Simulation summary

TM gives tetragonal FePd$_6$Au (No. 123) (in the unit cell of FePd$_6$Ni) a net magnetic moment μ of 0.60 μB/atom.
MS1 gives CeCu2Sn2 (I4/mmm) a net magnetic moment μ of 0.20 μB/atom.
PBEsol predicts that trigonal CrPtF$_6$ (No. 163) (in the unit cell of CoPtF$_6$) has a net magnetic moment μ of 0.50 μB/atom.
vdW-DF-cx predicts that tetragonal VAu (No. 123) has a net magnetic moment μ of 0.00 μB/atom.
PBEsol gives orthorhombic Ti$_2$CrCoPt$_2$Al$_2$ (No. 47) a net magnetic moment μ of 0.09 μB/atom.
r2SCAN gives monoclinic Mn$_6$S$_3$SeTe$_2$ (No. 8) (in the unit cell of Zn$_6$S$_3$SeTe$_2$) (remark: doubtful: the cells may differ in a second way, such as a distortion that only some of them made, so their differences needn't come from the stated change) a net magnetic moment μ of 2.26 μB/atom.
PBEsol+SOC predicts that tetragonal Na$_2$MnSnTe$_4$ (No. 81) has a net magnetic moment μ of 0.00 μB/atom.
PBEsol predicts that orthorhombic Co$_5$Si$_3$ (No. 65) (in the unit cell of Co$_5$Ge$_3$) has a net magnetic moment μ of 0.10 μB/atom.
MS2 predicts that hexagonal NbCo$_3$Ge$_2$ (No. 194) has a net magnetic moment μ of 0.06 μB/atom.
r2SCAN gives monoclinic ScTiTa$_2$O$_8$ (No. 3) a net magnetic moment μ of 0.08 μB/atom.
r2SCAN gives tetragonal V$_4$FeS$_4$ (No. 87) a net magnetic moment μ of 0.19 μB/atom.
HSE06 predicts that tetragonal MnCo$_3$Ni$_{12}$ (No. 123) has a net magnetic moment μ of 1.21 μB/atom.